Gallium incorporated on the zinc sublattice in Ba3Mg2Zn [P4/mmm, no. 123] (1 of 4 replaced) was studied in r²SCAN, where its a-axis lattice constant equals 4.191 Å, its c-axis lattice parameter equals 13.31 Å, its average nearest-neighbor distance at the 8-coordinate dopant site equals 3.530 Å and its change in cell volume per atom equals -0.008 %.